First-principles data

4H-SiC (P63mc), Ga on Si's site next to interstitial H | HSE06 (remark: shallow levels aren't counted) | maximum stable defect charge q: 0 e | q_min (most negative stable charge): -2 e